First-principles data

| crystal | space group | case | functional | remark | energy difference ΔE with respect to the P63/mmc phase [meV per atom] |
|---|---|---|---|---|---|
| HfZrN2 | R-3m | - | RPA@r2SCAN | - | 48.27 |
| boron nitride (BN) | P6_3/mmc, #194 | initially NiAs-type | rev-vdW-DF2 | - | 1767 |
| Ru3 W1 | Pmmn, #59 | - | HSE06 | doubtful: it includes the strain energy of another functional's geometry | 22.68 |
| magnesium carbodiimide (MgCN2) | Pnma, #62 | - | PET-OMat-S (machine-learned potential) | - | 35.00 |
| In1 N1 Ti2 | R3m, #160 | - | optB88-vdW | doubtful: it includes the strain energy of another functional's geometry | 26.32 |
| MgO | F-43m | - | PET-MAD-S 1.6 (machine-learned potential) | - | 87.68 |
| Mo1 Ru3 | Pmmn, #59 | - | LDA | doubtful: it includes the strain energy of another functional's geometry | 18.31 |
| AuSn | Fddd | - | PET-MAD-S 1.6 (machine-learned potential) | - | 69.50 |
| Ti2CAs | R-3m | - | HSE06 | doubtful: it includes the strain energy of another functional's geometry | 99.98 |
| zirconium monoarsenide (ZrAs) | P6_3mc, #186 | - | HSE03+SOC | doubtful: it includes the strain energy of another functional's geometry | 853.9 |
| Hf2 In1 N1 | R3m, #160 | - | LDA (VWN) | doubtful: it includes the strain energy of another functional's geometry | 17.55 |
| Sc2TeSe | R-3m | - | PBEsol+SOC | doubtful: it includes the strain energy of another functional's geometry | 65.54 |